{"formula": "LaSbO4", "sg": "I41/a", "case": "(001) surface, 5.8 Å film", "xc": "optB88-vdW", "electron affinity (EA) [eV]": 3.89}
{"formula": "orthorhombic CdPb₂S₃(001)", "sg": "Immm", "case": "t_film = 6.1 Å", "xc": "HSEsol", "electron affinity (EA) [eV]": 4.25}
{"formula": "chalcopyrite CuBSe₂(110)", "case": "t_film = 7.4 Å", "xc": "DFT (LDA)", "electron affinity (EA) [eV]": 4.11}
{"formula": "Cu2GeS2Te", "sg": "Imm2", "case": "(100) surface, 3.9 Å film", "xc": "HSEsol", "electron affinity (EA) [eV]": 4.11}
{"formula": "ZnHgS₂", "case": "(110) surface slab, about 8 Å thick, orientation given in the ordered crystal's axes, with selenium in place of the outermost sulfur", "xc": "DFT-r2SCAN", "electron affinity (EA) [eV]": 4.17}
{"formula": "trigonal V₂Pd₃S₈", "sg": "P3̄m1", "case": "two-dimensional crystal, 3-layer stack", "xc": "r²SCAN+D3(BJ)-ATM", "electron affinity (EA) [eV]": 5.50}
{"formula": "TiRhAs", "case": "(110) film, about 8 Å thick (on the ordered crystal's own axes)", "xc": "HSE03", "electron affinity (EA) [eV]": 3.85}
{"formula": "GdVO4", "sg": "I41/a", "case": "(001) surface, 8.5 Å film", "xc": "BEEF-vdW", "electron affinity (EA) [eV]": 4.75}
{"formula": "monoclinic GeSi₅(001)", "sg": "P2/c", "case": "12.3 Å layer with hydrogen surface passivation", "xc": "SG4", "electron affinity (EA) [eV]": 3.88}
{"formula": "BaMg2FeH8", "sg": "P-3m1", "case": "(10-10) surface, 11.7 Å film", "xc": "DFT-HSE06", "electron affinity (EA) [eV]": 1.61}
{"formula": "trigonal PtSrTeO₆(112̄0)", "sg": "P312", "case": "t_film = 7.9 Å", "xc": "DFT-PBEsol", "electron affinity (EA) [eV]": 5.40}
{"formula": "monoclinic SnY₄Te₄(010)", "sg": "C2/m", "case": "t_film = 4.3 Å", "xc": "DFT-PBEsol", "electron affinity (EA) [eV]": 4.20}
{"formula": "AuCuSeS3", "sg": "P21/m", "case": "(001) surface, 15.3 Å film", "xc": "DFT-PBEsol", "electron affinity (EA) [eV]": 4.58}
{"formula": "hexagonal TaLiO₂(112̄0)", "sg": "P6₃/mmc", "case": "t_film = 4.3 Å", "xc": "DFT-r2SCAN", "electron affinity (EA) [eV]": 3.09}
{"formula": "tetragonal AlGaSrSe₄(101)", "sg": "P4/nbm", "case": "t_film = 12.0 Å", "xc": "BEEF-vdW", "electron affinity (EA) [eV]": 4.04}
{"formula": "YTlGeBr6", "case": "(11-20) film, about 14 Å thick (on the ordered crystal's own axes), with Cl for the outermost Br", "xc": "HISS", "electron affinity (EA) [eV]": 2.66}